DFT results

1,3-cyclohexadiene adsorbed on Ru(10-11), 1.59 nm² cell, chd: 1,3-cyclohexadiene / rev-vdW-DF2 (remark: not checked against measurements) / average adsorption energy per adsorbate at a coverage of 1.3 nm⁻² (negative if bound): -2.70 eV / average adsorption energy per adsorbate at a coverage of 1.9 nm⁻² (negative if bound): -2.67 eV / average adsorption energy per adsorbate at a coverage of 3.8 nm⁻² (negative if bound): -1.77 eV